Computed values

With r²SCAN, we obtain for hexagonal TiSiC2 (space group P6_3mc) (remark: doubtful: it includes the strain energy of another functional's geometry) a formation enthalpy of -0.23 eV atom⁻¹.

With GGA-PBE, we obtain for tetragonal ordered Ba0.5Ca0.5MnBi2 (space group P4mm) (+2% biaxial strain in the (100) plane, other dimensions held) (remark: not the ground state; doubtful) a near-Fermi-level density of states (DOS, window half-width ≈ 0.2 eV) of 0.626 states/eV per atom.

Calculations on orthorhombic perovskite barium titanate with GW (G0W0 from LDA) yield a calculated min. direct gap of 4.646 eV. Measurements on BaTiO3 (tetragonal, P4mm) find a smallest direct gap of 3.05 eV (single crystal, 298 K, from k^2 extrapolation, optical absorption edge).

With optB88-vdW, we obtain for hexagonal WCrTe4 (space group P-6m2) (+2.4% biaxial strain in the (0001) plane) a near-Fermi-level density of states (DOS, window half-width ≈ 0.2 eV) of 0.362 states/eV per atom, a spin polarization near E_F of 79.56 % and a maximum atom-resolved spin moment of 2.680 Bohr magnetons.